Computed values

With HSE, we obtain for the Fe(Hf) defect in ordered Hf₀.₅Zr₀.₅O₂ (space group No. 7) (polar orthorhombic phase, Hf and Zr in alternate (001) planes, charge 0, spin 3, about C1 symmetry) (remark: a lower, rearranged state exists) a total iron spin population of 4.30 electrons, a total hafnium spin population of 0.00 electrons, a total oxygen spin population of 1.70 electrons and a total zirconium spin population of 0.00 electrons.
Calculations on the P(O) defect in IGZO (InGaZnO₄) (space group No. 10) (Ga and Zn ordered in rows, charge 0, spin 1/2, on the O site with 2 Ga and 2 Zn at a mean 2.03 Å, about Cs symmetry, nucleus: In with 6 O at 2.13 to 2.24 Å, 3.44 Å from the atom with the most spin) with HSE (remark: this charge is never the stable one; the isotropic part lacks core polarization) yield an isotropic hyperfine coupling constant a_iso for ¹¹⁵In of -34.5 MHz and a ¹¹⁵In anisotropic HF coupling A_aniso (A∥ = A_iso + 2A_aniso) of -0.07 MHz.
With HSE06 (partly with r²SCAN force constants) + T-matrix and Boltzmann transport, we obtain for the Si(Ge) defect in tetragonal germania (neutral, 1e20 defects/cm³) (remark: the same calculation in r2SCAN missed its lab check) a κ_lat perpendicular to c at room temperature of 40.8 W/m-K and a phonon thermal conductivity parallel to the c-axis at room temperature of 64.5 W/m-K.
With PBEsol ΔSCF on r²SCAN+rVV10 geometries, we obtain for a Sn atom (bonded to 4 N) of gaseous tetrakis(dimethylamido)tin (Sn(NMe2)4) (isolated molecule) (remark: its calibration, in a metal, may not carry over) a Sn 3d5/2 BE (vs. E_vac, one-point calibration to experiment) of 491.33 eV.